{"compound": "OH-terminated amorphous HfO2 (6.7 OH nm⁻²)", "system": "MoCl5 adsorbed on a full inhibitor layer of bis(dimethylamino)dimethylsilane (bound by SiMe2(NMe2)2 + H* → SiC4H12N* + C2H7N; 1.7 per nm²), lateral cell area: 1.19 nm²", "method": "HSE06-D3(BJ)//r2SCAN+rVV10", "remark": "not checked against measurements; its electronic state is in doubt; one patch of a glass that a learned potential made", "adsorption energy for molecular (undissociated) adsorption, negative if favourable [eV]": -0.89}
{"compound": "O(2×1)/Mo(110) with threefold-hollow adsorption at θ_O = 0.5", "system": "C atom (bonded to 2 H, C and Al; C-C 1.53 Å, C-Al 1.97 Å) of intact adsorbed AlEt3, areal coverage of 0.89 per square nanometer", "method": "RPBE ΔSCF on r2SCAN+rVV10 geometries", "remark": "its lab check passed, but had no case like this; at best metastable, as a reacted form is lower", "C 1s core-level binding energy relative to EF (calibrated against one experimental peak) [eV]": 283.28}
{"compound": "clean (110) surface of RuAl", "system": "Cl atom (bonded to Si, and to Ru of the surface; one of 2 alike) of intact adsorbed SiH2Cl2, areal coverage of 1.00 per square nanometer", "method": "r2SCAN ΔSCF on r2SCAN+rVV10 geometries", "remark": "not checked against measurements; at best metastable, as a reacted form is lower", "Cl 2p3/2 CLS vs. Si-bonded Cl in gas-phase SiH2Cl2 (WF of the adsorbate-free surface added) [eV]": -1.08, "initial-state part of BE(Cl 2p3/2) + Φ(adsorbate-free surface) − BE(2p3/2 of Si-bonded Cl in SiH2Cl2 gas) [eV]": 1.51, "Cl 2p3/2 core-level shift minus its initial-state part, both relative to Cl bonded to Si in gas-phase SiH2Cl2 and with the adsorbate-free surface work function added [eV]": -2.59}
{"compound": "OH⁻-induced Si–Si cleavage of Si(OH)3-SiH2OH in water (cluster model for Si)", "system": "3 extra explicit H2O, [etchant] = 1 M, associative pathway", "method": "PBE0-D3(BJ)/SMD//B3LYP-D4", "remark": "this method missed its lab check", "G(product complex) − G(separated reactants) at 25 °C [kJ/mol]": -143.4}
{"compound": "atomic F adsorbed on bare cubic TaN(100), distorted", "system": "surface concentration 0.65E14 cm-2", "method": "r2SCAN+rVV10", "remark": "distant slab atoms move, so it may depend on the cell's size; the thin slab distorts; the surface is metastable, as it has a lower form", "net Bader charge of the adsorbate [e]": -0.71, "adsorption-induced work function change [eV]": 0.27, "magnitude of the net Hirshfeld spin moment on the adsorbate [μ_B]": 0.00}
{"compound": "amorphous InGaZnO4", "system": "O atom (bonded to 1 In and 2 Ga; 3.90 Å from the defect) at interstitial H (charge +1; as a hydroxyl; nearest metals Ga at 2.4 Å, Zn at 2.5 Å, Zn at 2.7 Å, Zn at 2.8 Å and Ga at 3.0 Å)", "method": "HSE06 on r2SCAN geometries", "remark": "such values missed their lab check; a learned potential made the glass", "¹⁷O NMR quadrupolar coupling parameter C_Q [MHz]": 5.90}
{"compound": "F-terminated amorphous Al2O3 (7.2 F nm⁻²)", "system": "Al atom (bonded to 3 Cl, and to F of the surface) of intact adsorbed AlCl3, areal coverage of 0.90 per square nanometer", "method": "HSE06 ΔSCF on r2SCAN+rVV10 geometries", "remark": "its lab check passed, but had no case like this; one small patch, and a learned potential made the glass; the surface is metastable, as it has a lower form; a bond of the surface opens", "Al 2p3/2 binding energy shift relative to the substrate peak [eV]": 0.52}
{"compound": "Si", "system": "S_Si-Al_Si pair, charge 0, spin 1/2, about Cs symmetry, nucleus: Al with 3 Si at 2.41 to 2.42 Å and 1 S at 2.43 Å, part of the defect, 4.07 Å from the atom with the most spin", "method": "DD-PBE0 on HSE06 geometries", "²⁷Al nuclear quadrupole coupling constant (NQCC) [MHz]": 17.9, "Voronoi spin population of the atom [electrons]": 0.016}